DFT results

[r2SCAN+rVV10] Tl2S5 (thallium pentasulfide) (space group P2_12_12_1): bulk over shear modulus = 2.51, longitudinal sound speed = 2.40 km/s, transverse sound speed = 1.22 km/s, mean sound speed = 1.37 km/s, Debye temperature = 138 K, minimum lattice thermal conductivity = 0.31 W/(m K)